We ran HSE06 on r2SCAN geometries on an O atom (bonded to 2 In and 1 Ga; 3.88 Å from the defect) at interstitial H (charge -1; as H on metal; nearest metals In at 1.8 Å, In at 1.9 Å, Zn at 2.8 Å, Zn at 3.0 Å and Zn at 3.3 Å) in amorphous InGaZnO4 of low density (5.24 g/cm³) (remark: such values missed their lab check; a learned potential made the glass; usually not the lowest form at this charge; includes a lasting rearrangement of the glass) and found that its ¹⁷O QCC (C_Q) is 4.88 MHz.